r2SCAN predicts that a Ga atom (bonded to 4 O; to 5 O without the defect; 3.67 Å from the defect) at interstitial H (charge -1; as a hydroxyl; nearest metals Ga at 2.4 Å, In at 2.5 Å, Zn at 2.6 Å, In at 2.6 Å and Ga at 3.5 Å) in amorphous InGaZnO₄ quenched at 3 K/ps (remark: not checked against measurements; a learned potential made the glass; metals trap two of the electrons, and in HSE06 such forms are almost never as stable as charge +1; includes a lasting rearrangement of the glass; without the cell's charged background, about 0.2 eV higher per unit of positive charge; with the core hole its sign may differ) has an initial-state Ga 1s core-level binding energy shift relative to the Ga average in the defect-free film of 0.14 eV and an initial-state ΔBE(Ga 1s) vs. the same atom without the defect of 0.39 eV.